First-principles data

Compound; Space group; Case; Theory; Remark; Result
HfZrO4; #7; La_Zr-Mg_Hf complex, chemically ordered alloy; hybrid DFT (HSE06); "the host may rearrange around La_Zr–Mg_Hf(+2); the host may rearrange around La_Zr(+1); the host may rearrange around Mg_Hf(+1); a lower state of Mg_Hf(+1) may be missing"; complex binding energy for La_Zr^• + Mg_Hf^• -> (La_Zr-Mg_Hf)^•• (> 0 is attractive) 1.17 eV
LiSr2ReN4(1 0 -2) slab; #11; terminated by SrN (out of Sr2N), with Sr (out of Sr2N) and N beneath; DFT (r2SCAN); -; mean in-plane tensile surface stress 0.1 N/m
MnBe2; P63/mmc; (10-10) surface, ending in half a plane of Be over 2 Be and Mn2Be; DFT (r2SCAN); -; mean in-plane tensile surface stress 0.6 N/m
SrAu2Al3(0 1 0) slab; #12; SrAu2Al3-terminated, with SrAu2Al3 beneath; DFT (r2SCAN); -; surface formation energy 1.07 J/m^2
CoPd2Se2; Ibam; -; DFT (r2SCAN); -; "shortest Co–Se distance 2.33 Å; shortest Pd–Se distance 2.49 Å"
Sr7Zr(BO3)6; #148; Zr_Sr, 3a site at (0, 0, 0); hybrid DFT (HSE06); further charges may be stable; "(+/2+) charge transition level above the VBM 4.93 eV; (+/2+) charge transition level below the CBM 0.93 eV; (0/+) charge transition level above the VBM 5.08 eV; (0/+) charge transition level below the CBM 0.79 eV"
C17H17ClN2O3; #2; V_N, 2i site at (0.46, 0.76, 0.42); hybrid DFT (HSE06); -; "(0/+) charge transition level above the VBM 2.22 eV; (0/+) charge transition level below the CBM 1.26 eV; (−/0) charge transition level above the VBM 2.61 eV; (−/0) charge transition level below the CBM 0.87 eV"
stibioclaudetite (SbAsO3); #14; Se_As; hybrid DFT (HSE06); -; "(−/+) charge transition level above the VBM 2.69 eV; (−/+) charge transition level below the CBM 1.81 eV; (3−/−) charge transition level above the VBM 3.53 eV; (3−/−) charge transition level below the CBM 0.97 eV"
MgCuAs; #129; Ge_As, at the allowed chemical potentials that minimize its formation energy; r2SCAN with HSE06 band edges; -; "formation energy at the VBM for charge state 0 0.93 eV; formation energy at the VBM for charge state -1 0.94 eV"
AgZn2GaSe4; I-42m; Ag migration by the interstitial mechanism, charge: 1, path: the easiest that leads in all three directions; r2SCAN on a learned potential's paths; -; migration energy for three-dimensional diffusion 0.45 eV
MnGe; P213; dilute As solute; DFT (r2SCAN); it replaces Ge; "E_sol at the solubility limit 0.48 eV; relaxation volume ΔV_rel 2.1 Å³ per solute atom"
Hf2TiS6; #12; F_S, 4i site at (0.37, 0, 0.98); r2SCAN+rVV10 with HSE06 band edges; further charges may be stable; "(0/+) charge transition level above the VBM 0.95 eV; (0/+) charge transition level below the CBM 0.36 eV"